| Compound | Space group | Case | Theory | Remark | Result |
|---|---|---|---|---|---|
| Al3N4Sc | Amm2 | neutral aluminum vacancy (V_Al) (site 1 of 2), 64-atom host supercell, chemical potentials taken from the elemental phases | PBEsol | - | formation energy E_f 9.22 eV |
| InPd2Y2 | P4/mbm | nickel substituting for palladium (Ni_Pd), 1/12 substitution | HSE06 | - | substitution energy 1.25 eV |
| InPt5 | - | slab model of the (010) surface, slab thickness ca. 8 Å, Miller indices {110} in the underlying cubic lattice, Rh substitution at the outermost Pt positions | MS-PBEl | doubtful | net magnetization 0.17 Bohr magnetons per atom |
| Hf3Ir12Sc | P4/mmm | neutral iridium vacancy (V_Ir) (site 4 of 5), 32-atom host supercell, chemical potentials taken from the elemental phases | PBEsol | doubtful | formation energy E_f 2.50 eV |
| Ge3I5La6 | P-1 | chlorine substituting for iodine (Cl_I) (site 2 of 3), 1/10 substitution | PET-MAD-S 1.6 (machine-learned potential) | - | substitution energy -0.91 eV |
| Rh7Sb6Yb4 | Im-3m | - | BEEF-vdW | - | electronic DOS in a window of about ±0.4 eV centered on the Fermi energy 0.414 states/eV per atom |
| IrMgNiSc | F-43m | iron substituting for iridium (Fe_Ir), 1/8 substitution | PBEsol | - | substitution energy 2.06 eV |
| InMgNi2 | P63/mmc | - | PBEsol+DMFT | - | maximum long-time d-shell magnetic moment in the paramagnetic phase 0.091 μ_B; max. instantaneous d moment 0.936 μ_B; quasiparticle mass renormalization 1.346 |
| Mn3SiTa2 | P63/mmc | - | HSE06 | - | electronic DOS in a window of about ±0.4 eV centered on the Fermi energy 0.430 states/eV per atom; spin polarization near EF -20.66 %; highest spin moment of any atom 2.573 μ_B |
| BiCuO3 (100) | Pnma | 13.2 Å thick | HISS | - | electronic DOS in a window of about ±0.2 eV centered on the Fermi energy 0.237 states/eV per atom |
| Co2Ge3RhSc3 (010) | Amm2 | 5.5 Å thick | HISS | - | calculated band gap 0.00 eV |
| BiCa2F (100) | P4/nmm | 11.6 Å thick | r2SCAN | - | electron affinity χ 2.15 eV |
| Cd2OS (010) | Cm | 7.7 Å thick | HISS | - | calculated Eg^dir 2.752 eV |
| dinickel silicide (Ni2Si) | Pmmn | (010)-oriented surface, 5.6 Å thick | HSEsol | - | electronic DOS in a window of about ±0.2 eV centered on the Fermi energy 0.318 states/eV per atom |
| CuHfPt6 | P4/mmm | neutral platinum-on-copper antisite defect (Pt_Cu), 32-atom host supercell, chemical potentials taken from the elemental phases | PBEsol | - | formation energy E_f 0.58 eV |
| HfSe3TeTi | P3m1 | - | r2SCAN+D3(BJ) | - | unit cell dimension a 3.697 Å; c-axis lattice parameter 12.54 Å |